{"compound": "orthorhombic MgZn5S6", "space_group": "C222, No. 21", "system": "uniaxially strained by -3% along [001]", "method": "r²SCAN", "distance from magnesium to the furthest atom in its first coordination sphere [angstrom]": 2.416, "mean ε_trans [%]": 1.181}
{"compound": "orthorhombic Ta3ReS6Se2", "space_group": "Imm2, No. 44", "system": "under biaxial strain of -1.5% in the (010) plane", "method": "r²SCAN", "electronic DOS in a window of about ±0.4 eV centered on the Fermi energy [states/eV per atom]": 0.329}